Compound; Space group; Theory; Calculated VBM–CBM gap [eV]
orthorhombic In3Al2Ga2P7; No. 44; PBE0; 2.90